r²SCAN gives La2Pd4GaSb3 (P-4m2) a computed band gap of 0.00 eV.
r²SCAN gives Lu2Fe12P7 (P-6) a formation energy of -0.56 eV per atom.
r²SCAN predicts that LuScO3 (P6_3/mmc) has a bulk modulus of 172 GPa.
HSE06 predicts that Zn3PI3 (Pm) has a computed least direct gap of 3.07 eV, a computed band gap with spin-orbit coupling of 2.88 eV and a computed least direct gap with spin-orbit coupling of 2.88 eV.
r2SCAN+rVV10 shifted to the HSE06 gap gives C10H16Cl2N4O3 (P-1) a refractive index at long wavelengths of 1.79, an electronic permittivity of 3.22, a refractive index at 589 nm of 1.89, a birefringence at long wavelengths of 0.539, a birefringence at 589 nm of 0.707 and an onset of direct absorption at 1 per μm of 3.49 eV.
r²SCAN predicts that Ca3Ni4Sn2 (C2/m) has an interband ε2 (3 eV) of 7.6 and an interband ε2 (5 eV) of 4.9.
r2SCAN+rVV10 gives LaAuSb (P3m1) a quadrupole coupling size (Sb) of 145 MHz and a highest NQR line (Sb) of 43.6 MHz.
r²SCAN predicts that PdPt3Cu6 (P2_1/m) has an electrons per atom (filled shells, Pd 4d) of 9.5, a band centre from the Fermi level (filled shells, Pd 4d) of -2.64 eV, an electrons per atom (filled shells, Pt 5d) of 9.2, a band centre from the Fermi level (filled shells, Pt 5d) of -3.09 eV, an electrons per atom (filled shells, Cu 3d) of 9.8 and a band centre from the Fermi level (filled shells, Cu 3d) of -2.38 eV.